When ordered Mg$_{0.5}$Zn$_{0.5}$Te in I$\bar{4}$2d (temperature: 300, carriers: electrons, doping: 19) is calculated with r²SCAN's bands with HSE06's correction to the gap (with spin-orbit coupling), the calculated E$_{g}$^SOC is 2.54 eV.